Calculated properties

Within r²SCAN, V6MnGe (space group Pm-3) is found to have a density of 6.87 g/cm³, an energy above competing phases of 28 meV/atom, a cohesive energy of 4.60 eV/atom and a states at Fermi level of 0.77 per eV per atom.
Within r2SCAN+rVV10, monoclinic hafnium tungsten oxide HfWO₄ (space group C2/m, monoclinic) is found to have a density of 10.39 g/cm³, an energy above competing phases of 143 meV/atom and a cohesive energy of 7.28 eV/atom.
Within r²SCAN, cubic lanthanum copper oxide LaCu₃O₄ (space group Pm3̄n, cubic) is found to have a density of 6.89 g/cm³, an energy above competing phases of 65 meV/atom, a cohesive energy of 4.95 eV/atom and a states at Fermi level of 0.34 per eV per atom.
Within r²SCAN, tetragonal copper mercury gallium telluride CuHg₂GaTe₄ (space group I4̄, tetragonal) is found to have a density of 6.98 g/cm³, an energy above competing phases of 2 meV/atom and a cohesive energy of 2.36 eV/atom.